{"formula": "initially bare (10-10) surface of wurtzite ZnO, with 0.7 nm⁻² O each replaced by 2 Cl", "case": "reaction O(surface) + 2 HCl(g) → 2 Cl(surface) + H2O(g), simulation cell with a 1.34 nm² cross-section parallel to the surface", "xc": "HSE06//r²SCAN+rVV10", "remark": "not checked against measurements", "average reaction energy from zero to this coverage [eV]": -2.28}
{"formula": "a-Si3N4 with mixed NH2/NH termination (restructured, 1.7 NH2 groups/nm² exchanged for F)", "case": "reaction NH2(surface) + 1/2 F2(g) → F(surface) + 1/2 N2(g) + H2(g), simulation cell with a 1.16 nm² cross-section parallel to the surface", "xc": "r²SCAN+rVV10", "remark": "not checked against measurements; its edge-sharing tetrahedra may be unusually reactive; one patch of a glass that a learned potential made", "average reaction energy from zero to this coverage [eV]": -2.85}
{"formula": "F/Al(111) with 4.8 F atoms nm⁻² adsorbed on the originally clean surface", "case": "reaction HF(g) → F(surface) + 1/2 H2(g), simulation cell with a 0.83 nm² cross-section parallel to the surface", "xc": "rev-vdW-DF2//r²SCAN+rVV10", "remark": "r2SCAN+rVV10 missed its lab check; a rebuilt layer, which a real surface needn't reach", "average reaction energy from zero to this coverage [eV]": -1.67}
{"formula": "Si(100)-(2×1), with one OH and one H on each dimer, and every OH on the same side of the row, after replacing 1.7 OH per nm² by Cl", "case": "reaction OH(surface) + 1/2 Cl2(g) → Cl(surface) + 1/2 O2(g) + 1/2 H2(g), 1.18 nm² cell", "xc": "rev-vdW-DF2//r²SCAN+rVV10", "remark": "r2SCAN+rVV10 missed its lab check on metals", "average reaction energy from zero to this coverage [eV]": 1.34}
{"formula": "amorphous HfO2 with 6.7 OH per nm², after replacing 6.7 OH per nm² by F", "case": "reaction OH(surface) + HF(g) → F(surface) + H2O(g), 1.20 nm² cell", "xc": "RPBE//r²SCAN+rVV10", "remark": "not checked against measurements; a rebuilt layer, which a real surface needn't reach; one patch of a glass that a learned potential made", "average reaction energy from zero to this coverage [eV]": -0.47, "interval-averaged reaction energy (coverage from 5.0/nm² to the current coverage) [eV]": -0.23}
{"formula": "Br/Cu(100) with 15.8 Br atoms nm⁻² adsorbed on the originally clean surface", "case": "reaction HBr(g) → Br(surface) + 1/2 H2(g), simulation cell with a 1.01 nm² cross-section parallel to the surface", "xc": "rev-vdW-DF2//r²SCAN+rVV10", "remark": "r2SCAN+rVV10 missed its lab check; a rebuilt layer, which a real surface needn't reach", "average reaction energy from zero to this coverage [eV]": -0.74}
{"formula": "initially bare GaN(10-10), after adsorbing 3.0 HCl per nm²", "case": "reaction HCl(g) → HCl(surface, split or whole), 0.99 nm² cell", "xc": "RPBE//r²SCAN+rVV10", "remark": "not checked against measurements", "average reaction energy from zero to this coverage [eV]": -2.54, "interval-averaged reaction energy (coverage from 2.0/nm² to the current coverage) [eV]": -2.27}
{"formula": "AlN(0001), with NH2 on three in four of the top Al atoms and NH3 on the rest, after replacing 9.0 NH2 per nm² by Br", "case": "reaction NH2(surface) + HBr(g) → Br(surface) + NH3(g), 1.00 nm² cell", "xc": "rev-vdW-DF2//r²SCAN+rVV10", "remark": "not checked against measurements; a rebuilt layer, which a real surface needn't reach; the polar slab has an unscreened field", "average reaction energy from zero to this coverage [eV]": -0.40, "interval-averaged reaction energy (coverage from 6.0/nm² to the current coverage) [eV]": 0.03}
{"formula": "initially unpassivated, dimerized germanium (100) in the buckled p(2×2) structure, after adsorbing 12.5 bromine atoms per nm²", "case": "reaction Br(g) → Br(surface), simulation cell with a 1.28 nm² cross-section parallel to the surface", "xc": "HSE06//r²SCAN+rVV10", "remark": "r2SCAN+rVV10 missed its lab check on metals; a rebuilt layer, which a real surface needn't reach", "average reaction energy from zero to this coverage [eV]": -2.37}
{"formula": "Cl/Ni(111) with 9.6 Cl atoms nm⁻² adsorbed on the originally clean surface", "case": "reaction 1/2 Cl2(g) → Cl(surface), simulation cell with a 0.62 nm² cross-section parallel to the surface", "xc": "r²SCAN+rVV10", "remark": "this method missed its lab check", "average reaction energy from zero to this coverage [eV]": -2.03, "interval-averaged reaction energy (coverage from 6.4/nm² to the current coverage) [eV]": -0.98}
{"formula": "4H-SiC(0001), with one H on each top Si atom, after adsorbing 2.0 O per nm²", "case": "reaction H2O(g) → O(surface) + H2(g), 0.98 nm² cell", "xc": "rev-vdW-DF2//r²SCAN+rVV10", "remark": "r2SCAN+rVV10 missed its lab check on metals; a rebuilt layer, which a real surface needn't reach; on the hexagonally stacked one of this polytype's two terraces", "average reaction energy from zero to this coverage [eV]": -0.97}
{"formula": "(2×1)-reconstructed Si0.5Ge0.5(100) surface with every dimer atom capped by a single H, after adsorbing 13.1 × 10¹⁴ O atoms/cm²", "case": "reaction H2O(g) → O(surface) + H2(g), simulation cell with a 1.23 nm² cross-section parallel to the surface", "xc": "HSE06//r²SCAN+rVV10", "remark": "r2SCAN+rVV10 missed its lab check on metals; a rebuilt layer, which a real surface needn't reach; one random arrangement of the alloy", "average reaction energy from zero to this coverage [eV]": -1.08}
{"formula": "initially unpassivated NiAl(110) with iodine adsorbed to an areal density of 8.7 atoms/nm²", "case": "reaction HI(g) → I(surface) + 1/2 H2(g), simulation cell with a 0.92 nm² cross-section parallel to the surface", "xc": "rev-vdW-DF2//r²SCAN+rVV10", "remark": "r2SCAN+rVV10 missed its lab check; a rebuilt layer, which a real surface needn't reach", "average reaction energy from zero to this coverage [eV]": -1.24}
{"formula": "rearranged variant of OH/a-SiO2 after 1.4 F-for-OH substitutions per nm²", "case": "reaction OH(surface) + HF(g) → F(surface) + H2O(g), simulation cell with a 1.45 nm² cross-section parallel to the surface", "xc": "(RPA+rSE)@PBEsol//r²SCAN+rVV10", "remark": "not checked against measurements; one patch of a glass that a learned potential made", "average reaction energy from zero to this coverage [eV]": -0.39}
{"formula": "initially unmodified, bare monoclinic ZrO2(-111) in which 10.5 O per square nanometre have each given way to 2 F", "case": "reaction O(surface) + F2(g) → 2 F(surface) + 1/2 O2(g), simulation cell with a 1.33 nm² cross-section parallel to the surface", "xc": "HSE06//r²SCAN+rVV10", "remark": "not checked against measurements; a rebuilt layer, which a real surface needn't reach", "average reaction energy from zero to this coverage [eV]": -4.63}
{"formula": "Ir(111), with a quarter layer of O in fcc hollows (2×2), after adsorbing 3.9 Cl per nm²", "case": "reaction 1/2 Cl2(g) → Cl(surface), simulation cell with a 1.02 nm² cross-section parallel to the surface", "xc": "RPBE//r²SCAN+rVV10", "remark": "r2SCAN+rVV10 missed its lab check", "average reaction energy from zero to this coverage [eV]": -1.03}
{"formula": "initially bare amorphous Al2O3, after adsorbing 0.9 HF per nm²", "case": "reaction HF(g) → HF(surface, split or whole), 1.11 nm² cell", "xc": "HSE06//r²SCAN+rVV10", "remark": "not checked against measurements; a rebuilt layer, which a real surface needn't reach; one patch of a glass that a learned potential made", "average reaction energy from zero to this coverage [eV]": -2.54}
{"formula": "F/Mo(100) with 15.2 F atoms nm⁻² adsorbed on the originally clean surface", "case": "reaction F(g) → F(surface), simulation cell with a 0.79 nm² cross-section parallel to the surface", "xc": "r²SCAN+rVV10", "remark": "this method missed its lab check; r2SCAN+rVV10's magnetism here may be an artefact", "average reaction energy from zero to this coverage [eV]": -5.11}
{"formula": "O/Ru(0001) with 23.8 O atoms nm⁻² adsorbed on the originally clean surface", "case": "reaction H2O(g) → O(surface) + H2(g), simulation cell with a 0.76 nm² cross-section parallel to the surface", "xc": "r²SCAN+rVV10", "remark": "this method missed its lab check; a rebuilt layer, which a real surface needn't reach; r2SCAN+rVV10's magnetism here may be an artefact", "average reaction energy from zero to this coverage [eV]": 0.66}
{"formula": "initially unpassivated InP(110) with chlorine adsorbed to an areal density of 16.3 atoms/nm²", "case": "reaction HCl(g) → Cl(surface) + 1/2 H2(g), simulation cell with a 1.47 nm² cross-section parallel to the surface", "xc": "r²SCAN+rVV10", "remark": "this method missed its lab check on metals; a rebuilt layer, which a real surface needn't reach", "average reaction energy from zero to this coverage [eV]": -0.65}
{"formula": "initially bare RuAl(110), after adsorbing 23.9 H per nm²", "case": "reaction H(g) → H(surface), 1.00 nm² cell", "xc": "rev-vdW-DF2//r²SCAN+rVV10", "remark": "r2SCAN+rVV10 missed its lab check; r2SCAN+rVV10's magnetism here may be an artefact", "average reaction energy from zero to this coverage [eV]": -2.84}
{"formula": "hydroxylated bixbyite In2O3(111), with 3.4 bridging OH per nm², after replacing 0.6 OH per nm² by Br", "case": "reaction OH(surface) + HBr(g) → Br(surface) + H2O(g), simulation cell with a 1.78 nm² cross-section parallel to the surface", "xc": "RPBE//r²SCAN+rVV10", "remark": "not checked against measurements", "average reaction energy from zero to this coverage [eV]": -1.04}
{"formula": "O/Pt(111) with 3.7 O atoms nm⁻² adsorbed on the originally clean surface", "case": "reaction O(g) → O(surface), simulation cell with a 0.80 nm² cross-section parallel to the surface", "xc": "RPBE//r²SCAN+rVV10", "remark": "r2SCAN+rVV10 missed its lab check; r2SCAN+rVV10's magnetism here may be an artefact", "average reaction energy from zero to this coverage [eV]": -3.70}
{"formula": "initially bare (110) surface of rutile TiO2 after exchanging 5.2 oxygen atoms per square nanometer for 2 fluorine atoms apiece", "case": "reaction O(surface) + 2 HF(g) → 2 F(surface) + H2O(g), simulation cell with a 1.15 nm² cross-section parallel to the surface", "xc": "rev-vdW-DF2//r²SCAN+rVV10", "remark": "not checked against measurements; sensitive to the slab's thickness", "average reaction energy from zero to this coverage [eV]": -1.33, "interval-averaged reaction energy (coverage from 3.5/nm² to the current coverage) [eV]": -0.96}